Computed values

[LAK on r²SCAN geometries] InGaZnO₄ (amorphous, low density, 4.75 g/cm³), O atom (of those within 4 Å) whose 1s level changes most at an O vacancy holding one H (charge -1; with two electrons trapped on metals) (remark: such values missed their lab check; a learned potential made the glass; some sites may ionize in a larger cell; some sites aren't minima in HSE06; some sites include a lasting rearrangement of the glass; most sites are probably less stable than at charge +1): size of the quadrupole coupling C_Q of ¹⁷O (mean over 24 sites) = 3.94 MHz, size of the quadrupole coupling C_Q of ¹⁷O (lowest of 24 sites) = 1.89 MHz, size of the quadrupole coupling C_Q of ¹⁷O (highest of 24 sites) = 6.06 MHz, scatter (1σ) of the size of the quadrupole coupling C_Q of ¹⁷O (over 24 sites) = 1.19 MHz, size of the quadrupole coupling C_Q of ¹⁷O (mean over the 3 sites where it's bonded to 1 Ga and 2 Zn) = 4.57 MHz, size of the quadrupole coupling C_Q of ¹⁷O (mean over the 3 sites where it's bonded to 2 In and 1 Zn) = 4.47 MHz